formula & theory & density [g/cm³] & energy above competing phases [meV/atom] & cohesive energy [eV/atom] & states at Fermi level [per eV per atom] \\
\hline
Heusler Cu$_2$TiAl & r²SCAN & 6.27 & -40 & 4.35 & 0.40 \\